gaseous TiCl4(CO)⁺, doublet, cation of: carbonyltetrachlorotitanium / ωB97X-D3(BJ) / charge on the Ti atom from Hirshfeld population analysis (HPA): 0.46 e / lowest Hirshfeld (stockholder) charge at any one chlorine centre: 0.03 e / maximum Cl partial atomic charge (Hirshfeld): 0.13 e / Hirshfeld charge of the carbonyl ligand: 0.25 e / integrated spin density on the Ti atom (Hirshfeld partitioning): 0.00 / min. Hirshfeld spin on one Cl atom: 0.00
gaseous TiCl2(NH2)2⁻, doublet, anion of: diamidodichlorotitanium / ωB97X-D3(BJ) / charge on the Ti atom from Hirshfeld population analysis (HPA): 0.30 e / partial charge per Cl atom (Hirshfeld): -0.39 e / Hirshfeld partial charge of each amido group: -0.26 e / integrated spin density on the Ti atom (Hirshfeld partitioning): 0.90 / Hirshfeld spin population ρ_spin of each Cl: 0.03 / spin population on each amido ligand from Hirshfeld analysis: 0.02
gaseous TiF4(NHMe2), name: (dimethylamine)tetrafluorotitanium / ωB97X-D3(BJ) / charge on the Ti atom from Hirshfeld population analysis (HPA): 0.69 e / partial charge per F atom (Hirshfeld): -0.24 e / Hirshfeld charge on the dimethylamine ligand: 0.27 e
gaseous TiEt⁻, triplet, anion of: ethyltitanium / ωB97X-D3(BJ) / charge on the Ti atom from Hirshfeld population analysis (HPA): -0.53 e / total Hirshfeld charge of the C₂H₅ ligand: -0.47 e / integrated spin density on the Ti atom (Hirshfeld partitioning): 1.98 / net Hirshfeld spin population (α − β) on CH2CH3: 0.02
gaseous Ti(NEtMe)4⁻, doublet, anion of: tetrakis(ethylmethylamido)titanium / ωB97X-D3(BJ) / charge on the Ti atom from Hirshfeld population analysis (HPA): 0.41 e / Hirshfeld charge on each ethylmethylamido ligand: -0.35 e / integrated spin density on the Ti atom (Hirshfeld partitioning): 0.88 / Hirshfeld spin population on each ethylmethylamido ligand: 0.03
gaseous Ti(OiPr)4, name: tetraisopropoxotitanium (TTIP) / ωB97X-D3(BJ) / charge on the Ti atom from Hirshfeld population analysis (HPA): 0.60 e / least positive Hirshfeld charge on one isopropoxo ligand: -0.16 e / most positive Hirshfeld charge on one isopropoxo ligand: -0.15 e
gaseous TiCp(OH)2⁺, singlet, cation of: (cyclopentadienyl)dihydroxotitanium / ωB97X-D3(BJ) / charge on the Ti atom from Hirshfeld population analysis (HPA): 0.76 e / Hirshfeld charge on the Cp ligand: 0.38 e / net Hirshfeld charge per coordinated OH group: -0.07 e
gaseous TiF4(py), name: tetrafluoro(pyridine)titanium / ωB97X-D3(BJ) / charge on the Ti atom from Hirshfeld population analysis (HPA): 0.69 e / partial charge per F atom (Hirshfeld): -0.24 e / Hirshfeld charge on the pyridine ligand: 0.27 e
gaseous TiCl4(NMe3)⁻, doublet, anion of: tetrachloro(trimethylamine)titanium / ωB97X-D3(BJ) / charge on the Ti atom from Hirshfeld population analysis (HPA): 0.26 e / lowest Hirshfeld (stockholder) charge at any one chlorine centre: -0.36 e / maximum Cl partial atomic charge (Hirshfeld): -0.28 e / Hirshfeld charge on the trimethylamine ligand: -0.01 e / integrated spin density on the Ti atom (Hirshfeld partitioning): 0.90 / min. Hirshfeld spin on one Cl atom: 0.00
gaseous Ti(NH2)⁻, triplet, anion of: amidotitanium / ωB97X-D3(BJ) / charge on the Ti atom from Hirshfeld population analysis (HPA): -0.63 e / Hirshfeld partial charge on the amido ligand: -0.37 e / integrated spin density on the Ti atom (Hirshfeld partitioning): 1.97 / net spin population on the amido moiety in the Hirshfeld scheme: 0.03
gaseous TiMeCl, name: chloro(methyl)titanium / ωB97X-D3(BJ) / charge on the Ti atom from Hirshfeld population analysis (HPA): 0.50 e / sum of Hirshfeld atomic charges over the CH3 ligand: -0.23 e / charge on the Cl atom from Hirshfeld population analysis (HPA): -0.27 e / integrated spin density on the Ti atom (Hirshfeld partitioning): 1.96 / Hirshfeld-partitioned spin population of the methyl fragment: 0.02 / integrated spin density on the Cl atom (Hirshfeld partitioning): 0.02
gaseous Ti(NEtMe)4⁺, doublet, cation of: tetrakis(ethylmethylamido)titanium / ωB97X-D3(BJ) / charge on the Ti atom from Hirshfeld population analysis (HPA): 0.50 e / least positive Hirshfeld charge on one ethylmethylamido ligand: 0.04 e / most positive Hirshfeld charge on one ethylmethylamido ligand: 0.38 e / integrated spin density on the Ti atom (Hirshfeld partitioning): -0.03 / lowest Hirshfeld spin population on one ethylmethylamido ligand: 0.01 / highest Hirshfeld spin population on one ethylmethylamido ligand: 0.93
gaseous TiClBr⁻, quartet, anion of: bromochlorotitanium / ωB97X-D3(BJ) (remark: a ground state's spin is unsure; the ion may have a lower form) / charge on the Ti atom from Hirshfeld population analysis (HPA): -0.11 e / charge on the Cl atom from Hirshfeld population analysis (HPA): -0.44 e / charge on the Br atom from Hirshfeld population analysis (HPA): -0.45 e / integrated spin density on the Ti atom (Hirshfeld partitioning): 2.87 / integrated spin density on the Cl atom (Hirshfeld partitioning): 0.06 / integrated spin density on the Br atom (Hirshfeld partitioning): 0.07
gaseous TiCpF2, name: (cyclopentadienyl)difluorotitanium / ωB97X-D3(BJ) / charge on the Ti atom from Hirshfeld population analysis (HPA): 0.52 e / Hirshfeld charge on the Cp ligand: 0.05 e / partial charge per F atom (Hirshfeld): -0.28 e / integrated spin density on the Ti atom (Hirshfeld partitioning): 0.94 / Hirshfeld spin population of the cyclopentadienyl (Cp) group: 0.06 / Hirshfeld spin population ρ_spin of each F: 0.00
gaseous TiF4(thf)⁺, doublet, in loosely held pieces, cation of: tetrafluoro(tetrahydrofuran)titanium / ωB97X-D3(BJ) / charge on the Ti atom from Hirshfeld population analysis (HPA): 0.86 e / lowest Hirshfeld (stockholder) charge at any one fluorine centre: -0.23 e / maximum F partial atomic charge (Hirshfeld): -0.18 e / integrated spin density on the Ti atom (Hirshfeld partitioning): 0.00 / Hirshfeld spin population ρ_spin of each F: 0.00
gaseous TiO⁻, doublet, anion of: titanium monoxide / ωB97X-D3(BJ) / charge on the Ti atom from Hirshfeld population analysis (HPA): -0.46 e / charge on the O atom from Hirshfeld population analysis (HPA): -0.54 e / integrated spin density on the Ti atom (Hirshfeld partitioning): 1.05 / integrated spin density on the O atom (Hirshfeld partitioning): -0.05
gaseous TiF4⁺, doublet, cation of: titanium tetrafluoride / ωB97X-D3(BJ) / charge on the Ti atom from Hirshfeld population analysis (HPA): 1.06 e / lowest Hirshfeld (stockholder) charge at any one fluorine centre: -0.11 e / maximum F partial atomic charge (Hirshfeld): 0.27 e / integrated spin density on the Ti atom (Hirshfeld partitioning): 0.01 / min. Hirshfeld spin on one F atom: 0.02 / maximum Hirshfeld spin population on a single F atom: 0.98
gaseous Ti(C5Me5)⁻, triplet, anion of: (pentamethylcyclopentadienyl)titanium / ωB97X-D3(BJ) (remark: a ground state's spin is unsure) / charge on the Ti atom from Hirshfeld population analysis (HPA): -0.46 e / Hirshfeld charge on the pentamethylcyclopentadienyl ligand: -0.54 e / integrated spin density on the Ti atom (Hirshfeld partitioning): 1.92 / Hirshfeld spin population on the pentamethylcyclopentadienyl ligand: 0.09
gaseous TiF4(py)⁻, doublet, in loosely held pieces, anion of: tetrafluoro(pyridine)titanium / ωB97X-D3(BJ) / charge on the Ti atom from Hirshfeld population analysis (HPA): 0.49 e / lowest Hirshfeld (stockholder) charge at any one fluorine centre: -0.35 e / maximum F partial atomic charge (Hirshfeld): -0.33 e / integrated spin density on the Ti atom (Hirshfeld partitioning): 0.91 / Hirshfeld spin population ρ_spin of each F: 0.02